DFT results

compound & space group & system & theory & remark & result \\
\hline
first transition state in the aqueous cleavage of the Si-H bond of Si(OSiH3)(SiH3)(OH)-H (a cluster model of silicon with oxygen) by HF2⁻ & - & 3 further explicit waters, etchant at 1 mol/L, associative path; at this point: Si-F forms & B3LYP-D4/C-PCM & - & Si-H distance (bond to the leaving group) 1.478 Å; magnitude of the imaginary frequency 58 cm-1; Si-F distance (forming bond) 2.292 Å; angle between the forming bond and the bond to the leaving group 78 degrees \\
ligand exchange between TaCl5 and SiH3N(CH3)2 to give Ta(N(CH3)2)Cl4 and SiH3Cl in the gas phase & - & - & ωB97M-V//ωB97X-D3(BJ) & not checked against measurements & reaction enthalpy at 298 K -38.0 kJ/mol; Gibbs energy of reaction at 100 °C and 1 bar -38.2 kJ/mol; Gibbs energy of reaction at 200 °C and 1 bar -38.0 kJ/mol; Gibbs energy of reaction at 300 °C and 1 bar -37.8 kJ/mol; Gibbs energy of reaction at 400 °C and 1 bar -37.6 kJ/mol \\
fluorinated (-111)-oriented slab of monoclinic ZrO2 with 18.0 × 10¹⁴ fluorine atoms per cm² & - & reaction Zr* + 4 F* + HCOOH(g) → Zr vacancy + ZrF3(HCOO)(g) + HF(g) at a top Zr atom (originally bonded to already come out onto the surface, 6.4 Å from its site, and has 6 F), in a rebuilt form of the surface, 1.33 nm² cell & rev-vdW-DF2//r²SCAN+rVV10 & r2SCAN+rVV10 missed its lab check on which materials etch; the surface has many rebuilt forms, and lower ones may exist; the surface is metastable, as it has a lower form & overall reaction energy per atom removed 2.30 eV \\
monoclinic hafnium(IV) oxide & - & Co_i defect, charge 0, spin 1/2, about C1 symmetry, nucleus: O with 4 Hf at 2.10 to 2.29 Å, 2.89 Å from the atom with the most spin & PBEsol on HSE06 geometries & - & isotropic ¹⁷O hyperfine coupling a 2.47 MHz; axial ¹⁷O hyperfine coupling b (A∥ = a + 2b) 1.16 MHz; quadrupole coupling eQVzz/h of ¹⁷O 0.65 MHz; net spin on the atom (in its Voronoi cell) -0.017 electrons \\
2×1 reconstruction of the clean Si(001) surface & - & reaction GeH4(g) → GeH3* + H* (dissociative adsorption; GeH3 goes to the Ge atom and H to the Si atom) at the two atoms of one dimer (bare Si and bare Ge), 2.36 nm² cell & r²SCAN+rVV10 & this method missed its lab check on barriers & activation barrier (from the adsorbed state) 0.45 eV; transition-state energy (relative to the separated reactants) -0.09 eV; reverse barrier 2.01 eV; overall barrier (largest rise from any state to a later one) 0.45 eV \\
gaseous dimethyl ether (Me2O) & - & C atom (bonded to 3 H and O; one of 2 alike), isolated molecule & r²SCAN on r²SCAN+rVV10 geometries & - & Bader charge of C (ground state) 0.57 e; Bader charge of C (with the core hole, counting its charge) -0.56 e \\
reaction hfac* + O* → CF3C(O)CC(CF3)O* + OH* on Rh(211) & - & hfac: hexafluoroacetylacetonate & optB88-vdW//rev-vdW-DF2 & the same calculation in rev-vdW-DF2 missed its lab check; the barrier may be too low, as DFT didn't follow the whole path & activation barrier from the separately adsorbed reactants 1.37 eV \\
Pd2Ca2Ge & Fdd2, no. 43 & r2SCAN structure, axes c < a < b & LAK & - & ballistic conductance per area (across the (111) plane) 0.0848 ×10¹⁵ S/m² \\
S-substituted NbSi2(10-12) (Si-terminated, one Si → S, site depth 4.1 Å) & - & - & RPBE on rescaled rev-vdW-DF2 geometries & the same calculation in rev-vdW-DF2 missed its lab check on pure metals & substitution energy (S taken from gaseous H2S minus H2, Si returned to solid Si) 0.93 eV \\
amorphous In-Ga-O with In:Ga = 1:1 & - & Ga atom (neighbours O at 1.84, 1.86, 1.87 and 1.89 Å; nearest metal Ga at 3.02 Å; 3.1 Å from the defect) at interstitial H (charge +1; as a hydroxyl; nearest metals In at 2.7 Å, Ga at 2.7 Å, In at 2.7 Å, Ga at 2.8 Å and In at 2.9 Å) & DFT-r2SCAN & such values missed their lab check; a learned potential made the glass; includes a lasting rearrangement of the glass & quadrupole coupling C_Q of ⁷¹Ga -13.8 MHz; field-gradient asymmetry η 0.43 \\
2H-molybdenum(IV) selenide & - & Ru_Mo defect & r²SCAN+rVV10 with HSE06 band edges & - & lowest stable charge -1 e \\
WSi2 (tungsten silicide) & I4/mmm, no. 139 & atomic site-swapping disorder, long-range order parameter 0.50, where 1 is ordered and 0 random & DFT-PBEsol & the lattice partly rebuilt itself on relaxing; a cell changed shape, which a film might not allow & shortest distance from W to the nearest W 2.51 Å; shortest distance from W to the nearest Si 2.39 Å; shortest distance from Si to the nearest Si 2.31 Å \\
reaction TaH3Cp2* + H* → TaH3(Cp)* + CpH* on Si-terminated TaSi2(10-12) & - & - & harmonic transition-state theory on optB88-vdW//rev-vdW-DF2 & the same calculation in rev-vdW-DF2 missed its lab check on barriers; a lower path, on which other bonds change too, may exist; only an estimate, as no saddle converged; further bonds break past the saddle & log10 of the forward rate constant in s⁻¹ (200 °C, per site at unit coverages) -3.9; log10 of the forward rate constant in s⁻¹ (300 °C, per site at unit coverages) -0.9; log10 of the forward rate constant in s⁻¹ (400 °C, per site at unit coverages) 1.2 \\
amorphous In-Zn oxide (In:Zn = 2:1) & - & O atom (bonded to 2 In and 1 Zn; 3.14 Å from the defect) at an O vacancy (charge 0; the missing O was bonded to 3 In; nearest metals In at 1.6 Å, In at 2.0 Å, In at 2.3 Å, In at 3.6 Å and In at 3.6 Å) & DFT-r2SCAN & not checked against measurements; a learned potential made the glass; it may ionize in a larger cell; with the core hole its sign may differ & initial-state O 1s binding-energy shift (relative to its element's mean in the defect-free film) -0.44 eV; initial-state O 1s binding-energy shift (relative to the same atom without the defect) 0.01 eV \\
gas-phase dissociation SiCl(OMe)⁻ → SiCl + OCH3⁻ & - & - & ωB97M-V//ωB97X-D3(BJ) & not checked against measurements & dissociation energy at 0 K 3.69 eV \\
bare Co(0001) & - & Si atom (in Cl2Si; bonded to 2 Cl, and to 2 Co of the surface) of reacted SiH2Cl2 (split into Cl2Si (on Co) and 2 × H (on Co)), coverage 1.19 per nm² & r²SCAN on r²SCAN+rVV10 geometries & other products may be lower & Bader charge of Si (ground state) 1.61 e; Bader charge of Si (with the core hole, counting its charge) 0.77 e; adsorbate's gain of Bader electrons with the core hole (which overstates the charge transfer) 1.41 \\
clean (110) surface of GaP & - & reaction Be (adatom) + Ga (top layer) → Be (top layer) + Ga (adatom) (an adatom's exchange into the top layer), 1.25 nm² cell & r²SCAN+rVV10 & not checked against measurements & activation barrier (from an intermediate) 0.86 eV; reverse barrier (from an intermediate) 1.71 eV \\
clean Cu(111) & - & MoO2Cl2 adsorbed on a full inhibitor layer of 3-hexyne (bound by hexyne → C6H9* + ½ H2; 2.7 per nm²), less one molecule per cell,, 1.48 nm² cell & rev-vdW-DF2//r²SCAN+rVV10 & not checked against measurements & molecular adsorption energy (negative if bound) -1.18 eV \\
electron-impact cracking of CF3CHO gas to CF2CHO⁺ + F + 2e⁻ & - & parent molecule: trifluoroacetaldehyde & B2GP-PLYP-D3(BJ)//ωB97X-D3(BJ) & this method's mean absolute error is over its lab check's limit & thermochemical threshold energy at 0 K 13.95 eV \\
Mg segregated to the Σ3(110) twist grain boundary of bcc Mo & - & one solute atom per 0.84 nm² & DFT-r2SCAN & only its sign was checked against measurements & Rice-Wang change in the work of separation per solute atom (negative if embrittling) (solute at its most stable site on either fracture surface) -1.31 eV; change in the work of separation per area (solute at its most stable site on either fracture surface) -0.25 J/m² \\
CH2CHCHCH2-precovered Ru(0001) (2.0 CH2CHCHCH2 per nm²) with adsorbed NH3 & - & 1.02 nm² cell & rev-vdW-DF2 & - & net Bader charge on the adsorbate 0.10 e; work function change on adsorption -0.49 eV; highest harmonic wavenumber of the adsorbate 3420 cm-1 \\
amorphous InGaZnO4 (cooled at 270 K/ps) & - & Ga atom (bonded to 5 O; 3.08 Å from the defect) at interstitial H (charge -1; as H on metal; nearest metals Ga at 1.6 Å, Zn at 2.5 Å, Zn at 2.8 Å, Ga at 3.1 Å and Ga at 3.2 Å) & DFT-r2SCAN & such values missed their lab check; a learned potential made the glass; usually not the lowest form at this charge & quadrupole coupling C_Q of ⁷¹Ga -9.2 MHz; field-gradient asymmetry η 0.82 \\
the gas-phase reaction Ir(allyl)(cod) + NH3 → Ir(NH2)(cod) + propene & - & cod: 1,5-cyclooctadiene & PBE0-D3(BJ) & not checked against measurements; the saddle lies below the separated products; the barrier from the reactants' complex may be much higher & activation enthalpy at 298 K (one step, from separated reactants) 45.4 kJ/mol; activation entropy at 298 K and 1 bar (one step, from separated reactants) -158 J/(mol K) \\
amorphous In-Ga-Zn oxide (In:Ga:Zn = 1:3:2) & - & Ga atom (bonded to 5 O at 1.85 to 2.10 Å), defect-free, quenched sample 4 & r²SCAN with semicore states & such values missed their lab check; a learned potential made the glass & quadrupole coupling C_Q of ⁷¹Ga -18.5 MHz \\
polar orthorhombic (Pca21) HfO2 with Y on 3.12% of the cation sites and F on 1.56% of the anion sites & - & stress-free, one quasi-random Hf31YO63F cell, lowest unconstrained path found for polarization reversal in 32 formula units & DFT-PBEsol & not checked against measurements & switching barrier 57.2 meV per formula unit \\
low-cristobalite SiO2 (101) facet terminated by single silanols at 4.9/nm² & - & N atom (in C6H19N3Sb; bonded to 2 C and Sb) of reacted Sb(NMe2)3 (turned into C6H19N3Sb (with H from the slab, on O)), coverage 0.61 per nm² & HSE06 ΔSCF on r²SCAN+rVV10 geometries & its lab check passed, but had no case like this; other products may be lower; less sure, as electrons probably drifted into a level that the hole pulls down & core-level N 1s binding energy (from the vacuum level of the adsorbate-free surface, calibrated to one measured line) 403.29 eV \\
hydrogenated amorphous silicon carbonitride (SiCN:H) with 21% H (modelled as Si46N32C26H28) & - & one NH3 molecule, at one cell's lowest site, centred 2.33 Å from the nearest atom of the undisturbed glass, closest contact N to H 2.18 Å & r²SCAN on r²SCAN+rVV10 geometries & not checked against measurements; the glass is a bond-switching model; for the intact gas, which may also react with the glass & solution energy (from the free gas, negative if bound) -0.47 eV \\
WC (tungsten monocarbide) & P-6m2, no. 187 & unsupported (11-20) film with a thickness of 0.73 nm, made, 5 atomic layers & RPBE on rescaled r²SCAN geometries & not checked against measurements & excess energy over the bulk crystal (0 K) 0.634 eV/atom; excess energy per nominal surface area (0 K) 3.50 J/m² \\
ZnO in the B4 (wurtzite) structure & - & (0001) film at -2% biaxial strain, lowest unconstrained path found for polarization reversal in 48 formula units & r²SCAN+rVV10 & - & volume per cation site (at the transition state) 23.45 Å³; c/a ratio (at the transition state) 1.715; calculated band gap (at the transition state) 1.17 eV \\
amorphous Si3N4 with 4.3 NH2 and 4.3 NH per nm², carrying the product of Ru(dmbd)(CO)3 → Ru(dmbd)(CO)2* + CO & - & reaction Ru(dmbd)(CO)2* + H2 → Ru(dmbd)(CO)2(H2) (which leaves the surface), 1.16 nm² cell, gas at 10 Pa & transition-state theory on optB88-vdW//r²SCAN+rVV10 & not checked against measurements; its edge-sharing tetrahedra may be unusually reactive; one patch of a glass that a learned potential made; the slab has a lower form & Arrhenius activation energy of the reaction from the adsorbed state (250 °C) 1.06 eV; log10 of the rate constant of the reaction from the adsorbed state in s⁻¹ (250 °C) 2.9; log10 of the reverse rate constant in s⁻¹ (250 °C) 9.4; Arrhenius activation energy of desorption of the gaseous product (250 °C) 0.67 eV; log10 of the rate constant of desorption of the gaseous product in s⁻¹ (250 °C) 11.2; log10 of the reaction probability per collision (250 °C) -10.1 \\
AlH3_ads → AlH2_ads + H_ads on aluminum-terminated theta-phase CuAl2(001) & - & - & harmonic transition-state theory on RPBE//rev-vdW-DF2 & the saddle is mainly another motion than the bond's breaking & log10 of the forward rate constant in s⁻¹ (200 °C) 9.1; log10 of the forward rate constant in s⁻¹ (300 °C) 9.8; log10 of the forward rate constant in s⁻¹ (400 °C) 10.4; log10 of the backward rate constant in s⁻¹ (300 °C, per site at unit coverages) 10.4; log10 of the reaction probability per collision from the gas (300 °C) 0.0 \\
gas-phase dissociative electron attachment e⁻ + Nb(NtBu)Cl2 → Nb(NtBu)Cl⁻ + Cl & - & - & ωB97M-V//ωB97X-D3(BJ) & not checked against measurements; a ground state's spin is unsure & thermochemical threshold energy at 0 K 3.55 eV \\